Crystal & Symmetry & Functional & Result \\
\hline
orthorhombic La$_5$P$_4$Se & Immm, #71 & r2SCAN+rVV10 & minimum La–P interatomic distance 2.94 Å; minimum La–Se interatomic distance 3.02 Å \\
monoclinic C$_{16}$H$_{14}$AuI$_3$N$_2$S$_4$ & P2$_1$/m, #11 & r2SCAN+rVV10 & minimum H–C interatomic distance 1.08 Å; minimum N–C interatomic distance 1.35 Å; shortest C–C distance 1.39 Å; minimum C–S interatomic distance 1.69 Å; minimum Au–S interatomic distance 2.31 Å; minimum H–I interatomic distance 2.85 Å \\
rhombohedral Na$_4$Pm$_3$TbS$_8$ & R-3m, #166 & r2SCAN & minimum Tb–S interatomic distance 2.78 Å; minimum Pm–S interatomic distance 2.82 Å; minimum Na–S interatomic distance 2.93 Å \\
Na3Rh2NpS6 & C2/m & r2SCAN & minimum Rh–S interatomic distance 2.44 Å; minimum Na–S interatomic distance 2.71 Å; minimum Np–S interatomic distance 2.72 Å \\
hexagonal Zr$_9$Zn$_4$O$_3$ & P6$_3$/mmc, #194 & r2SCAN & minimum Zr–O interatomic distance 2.23 Å; shortest Zn–Zn distance 2.64 Å \\
tetragonal LaCo$_2$SbAs & P4/nmm, #129 & r2SCAN & minimum Co–As interatomic distance 2.37 Å; minimum Co–Sb interatomic distance 2.58 Å; minimum La–As interatomic distance 3.15 Å \\
tetragonal MnCo$_5$Zn$_2$ & I4/mmm, #139 & r2SCAN & shortest Co–Co distance 2.44 Å; minimum Mn–Co interatomic distance 2.44 Å; minimum Co–Zn interatomic distance 2.51 Å \\
tetragonal Ni$_5$Cu$_4$ & I4/mmm, #139 & r2SCAN & shortest Ni–Ni distance 2.45 Å; minimum Ni–Cu interatomic distance 2.47 Å \\